First-principles data

CsAlSiO4 in Pna21 was studied in DFT-r2SCAN, where its energy of formation equals -3.04 eV/atom.

Sc2PtSn in No. 11 was studied in DFT-r2SCAN, where its energy of formation equals -1.04 eV/atom.

Within DFT-r2SCAN, Ni3PdCu in No. 12 is found to have an energy of formation of 0.03 eV/atom.

C36H20N10O10Pb2 in No. 2 was studied in r²SCAN+rVV10, where its energy of formation equals -0.15 eV/atom.

In4AsSe3 in I4/mmm was studied in r²SCAN+rVV10, where its energy of formation equals -0.50 eV/atom.

Fr3BeCl5 in No. 140 was studied in r²SCAN+rVV10, where its energy of formation equals -2.17 eV/atom.

Within r²SCAN+rVV10, CsCd2Cl5 in No. 63 is found to have an energy of formation of -1.66 eV/atom.

Ba3Ag3Sn in C2/m was studied in DFT-r2SCAN, where its energy of formation equals -0.38 eV/atom.

Ba3As2S8 in No. 164 was studied in r²SCAN+rVV10, where its energy of formation equals -1.32 eV/atom.

Within DFT-r2SCAN, Tl2ZrSi3O9 in P63/m is found to have an energy of formation of -2.77 eV/atom.

Within r²SCAN+rVV10, Rb2CaCe2Se6 in C2/m is found to have an energy of formation of -1.85 eV/atom.

Within DFT-r2SCAN, La5Al2Sn5 in No. 12 is found to have an energy of formation of -0.77 eV/atom.

Ba3Pd7In2 in No. 166 was studied in DFT-r2SCAN, where its energy of formation equals -0.63 eV/atom.

BaPtS2 in No. 63 was studied in r²SCAN+rVV10, where its energy of formation equals -1.41 eV/atom.

Within DFT-r2SCAN, Y2IrPdIn4 in No. 38 is found to have an energy of formation of -0.71 eV/atom.

Tl3Cu2NiF9 in No. 164 was studied in r²SCAN+U, where its energy of formation equals -1.97 eV/atom.

When Sr2SiO4 (phase not stated) is measured, the formation enthalpy is -2304.5 kJ/mol, or -3.4121 eV/atom (298 K). Sr2SiO4 in P21/m was studied in DFT-r2SCAN, where its energy of formation equals -3.20 eV/atom.

La12Ni6Si in No. 204 was studied in DFT-r2SCAN, where its energy of formation equals -0.26 eV/atom.

Within DFT-r2SCAN, CrPt5Sb in P4/mmm is found to have an energy of formation of -0.34 eV/atom.

Within DFT-r2SCAN, Li4PtCdPb2 in P-4m2 is found to have an energy of formation of -0.41 eV/atom.

HfZn in No. 63 was studied in DFT-r2SCAN, where its energy of formation equals -0.22 eV/atom.

V6F13 in P-1 was studied in r²SCAN+U, where its energy of formation equals -2.97 eV/atom.

Within DFT-r2SCAN, Ti4Ni2C in Fd-3m is found to have an energy of formation of -0.56 eV/atom.

Within DFT-r2SCAN, CaNiPt3B in Cmmm is found to have an energy of formation of -0.64 eV/atom.